Simulation summary

r²SCAN gives Cr3GeC6Te2 [P-6m2] a theoretical density of 4.55 g/cm^3, a cohesive energy per atom of 5.47 eV per atom and a total DOS at the Fermi energy of 0.185 per eV per atom. r2SCAN+rVV10 gives NO2 (nitrogen dioxide) [P2_1] a theoretical density of 2.16 g/cm^3 and a cohesive energy per atom of 3.66 eV per atom. When NO2 (solid, Im-3) is measured, the density is 1.979 g/cm³ (78 K). B3LYP gives Zn12Cd11BO23N [R3] a theoretical density of 6.06 g/cm^3 and a decomposition energy ΔE_d (compound minus competing phases) of 101 meV per atom. r2SCAN+rVV10 gives Ga3InSb4 [P-43m] a theoretical density of 5.62 g/cm^3, a decomposition energy ΔE_d (compound minus competing phases) of 14 meV per atom and a cohesive energy per atom of 3.06 eV per atom. GGA-PBEsol gives Ca2BaNTe [P4/mmm] a theoretical density of 4.56 g/cm^3, a decomposition energy ΔE_d (compound minus competing phases) of 192 meV per atom and a total DOS at the Fermi energy of 0.35 per eV per atom. r²SCAN gives RhPtGe [F-43m] a theoretical density of 12.93 g/cm^3, a decomposition energy ΔE_d (compound minus competing phases) of -59 meV per atom, a cohesive energy per atom of 5.51 eV per atom and a total DOS at the Fermi energy of 0.35 per eV per atom. r²SCAN gives La2GaIrO6 [P21/c] a theoretical density of 8.58 g/cm^3, a decomposition energy ΔE_d (compound minus competing phases) of 41 meV per atom and a cohesive energy per atom of 6.06 eV per atom. r²SCAN predicts that NaMo6Sb2 [I4/mmm] has a theoretical density of 8.46 g/cm^3, a decomposition energy ΔE_d (compound minus competing phases) of 58 meV per atom, a cohesive energy per atom of 4.48 eV per atom and a total DOS at the Fermi energy of 0.49 per eV per atom. r²SCAN gives W4CoSi [P4/nbm] a theoretical density of 16.00 g/cm^3, a cohesive energy per atom of 6.93 eV per atom and a total DOS at the Fermi energy of 0.742 per eV per atom. r²SCAN gives keatite (silica) a theoretical density of 2.45 g/cm^3, a decomposition energy ΔE_d (compound minus competing phases) of 11 meV per atom and a cohesive energy per atom of 6.46 eV per atom. In the lab, SiO2 (low-tridymite) shows a density of 2.26 g/cm³ (298 K). In the lab, SiO2 (α-tridymite) shows a cohesive energy of 6.3675 eV per atom (0 K). r2SCAN+rVV10 gives CdZnS2 [I-42d] a theoretical density of 4.57 g/cm^3, a decomposition energy ΔE_d (compound minus competing phases) of 7 meV per atom and a cohesive energy per atom of 3.16 eV per atom. r²SCAN gives Sc4In2N3 [R-3m] a theoretical density of 5.39 g/cm^3, a cohesive energy per atom of 5.48 eV per atom and a total DOS at the Fermi energy of 0.287 per eV per atom. r2SCAN+rVV10 gives Pt4Ge [P3m1] a theoretical density of 18.53 g/cm^3, a decomposition energy ΔE_d (compound minus competing phases) of 212 meV per atom, a cohesive energy per atom of 5.70 eV per atom and a total DOS at the Fermi energy of 0.92 per eV per atom. GGA-PBEsol predicts that Ca3CsO [P4mm] has a theoretical density of 2.12 g/cm^3, a decomposition energy ΔE_d (compound minus competing phases) of 86 meV per atom and a total DOS at the Fermi energy of 0.70 per eV per atom. GGA-PBEsol predicts that Ti3Hf3C2N3 [Cm] has a theoretical density of 9.63 g/cm^3, a decomposition energy ΔE_d (compound minus competing phases) of 52 meV per atom and a total DOS at the Fermi energy of 0.32 per eV per atom. r²SCAN predicts that Zr3HfC4 [Cmmm] has a theoretical density of 8.03 g/cm^3, a decomposition energy ΔE_d (compound minus competing phases) of 2 meV per atom, a cohesive energy per atom of 7.76 eV per atom and a total DOS at the Fermi energy of 0.12 per eV per atom. r2SCAN+rVV10 gives BiInCa4 [Pmc2_1] a theoretical density of 4.15 g/cm^3, a decomposition energy ΔE_d (compound minus competing phases) of 11 meV per atom, a cohesive energy per atom of 3.04 eV per atom and a total DOS at the Fermi energy of 0.03 per eV per atom. r2SCAN+rVV10 gives TaCsN2 [I-42d] a theoretical density of 6.79 g/cm^3, a decomposition energy ΔE_d (compound minus competing phases) of -255 meV per atom and a cohesive energy per atom of 5.85 eV per atom. r²SCAN predicts that GeMo2O6 [Pbcn] has a theoretical density of 6.46 g/cm^3 and a cohesive energy per atom of 5.53 eV per atom. r²SCAN predicts that Lu8Ca3SrO16 [Pmn2_1] has a theoretical density of 8.28 g/cm^3, a decomposition energy ΔE_d (compound minus competing phases) of 27 meV per atom and a cohesive energy per atom of 6.79 eV per atom. r2SCAN+U gives VMgP4O12 [C2/c] a theoretical density of 2.99 g/cm^3 and a decomposition energy ΔE_d (compound minus competing phases) of 8 meV per atom. r²SCAN predicts that MoIr2 [C2/c] has a theoretical density of 18.35 g/cm^3, a decomposition energy ΔE_d (compound minus competing phases) of 6 meV per atom, a cohesive energy per atom of 6.98 eV per atom and a total DOS at the Fermi energy of 0.53 per eV per atom. r2SCAN+rVV10 predicts that MgBaSbF [P4/nmm] has a theoretical density of 4.90 g/cm^3, a decomposition energy ΔE_d (compound minus competing phases) of -34 meV per atom and a cohesive energy per atom of 4.15 eV per atom. r²SCAN gives LiLuO2 [I41/amd] a theoretical density of 7.50 g/cm^3, a decomposition energy ΔE_d (compound minus competing phases) of 7 meV per atom and a cohesive energy per atom of 6.07 eV per atom. r2SCANh gives Pt31SnS32 [Imm2] a theoretical density of 9.95 g/cm^3 and a decomposition energy ΔE_d (compound minus competing phases) of 17 meV per atom. r²SCAN gives Sm3Sb5O12 [I-43m] a theoretical density of 6.35 g/cm^3 and a decomposition energy ΔE_d (compound minus competing phases) of -49 meV per atom. r²SCAN gives Y5Ge4Se14 [C2/m] a theoretical density of 4.59 g/cm^3, a decomposition energy ΔE_d (compound minus competing phases) of 80 meV per atom, a cohesive energy per atom of 4.36 eV per atom and a total DOS at the Fermi energy of 0.52 per eV per atom. r²SCAN gives Sc2LaO4 [Cmcm] a theoretical density of 5.43 g/cm^3, a decomposition energy ΔE_d (compound minus competing phases) of 73 meV per atom and a total DOS at the Fermi energy of 0.20 per eV per atom. r2SCAN+rVV10 predicts that B1 lutetium nitride has a theoretical density of 11.92 g/cm^3, a decomposition energy ΔE_d (compound minus competing phases) of -754 meV per atom and a cohesive energy per atom of 6.85 eV per atom. Experimentally, it has a density of 11.6 g/cm³ (cubic, 298 K). r²SCAN gives ZnP2 [Pna21] a theoretical density of 3.58 g/cm^3, a decomposition energy ΔE_d (compound minus competing phases) of -120 meV per atom and a cohesive energy per atom of 3.08 eV per atom. Measurements on ZnP2 (phase not stated) find a density of 3.51 g/cm³. SCAN predicts that Ba3SiTe3Se2 [P4212] has a theoretical density of 5.17 g/cm^3. r²SCAN predicts that Cu4YP2 [P4_2/mnm] has a theoretical density of 6.85 g/cm^3, a decomposition energy ΔE_d (compound minus competing phases) of -7 meV per atom, a cohesive energy per atom of 4.39 eV per atom and a total DOS at the Fermi energy of 0.23 per eV per atom.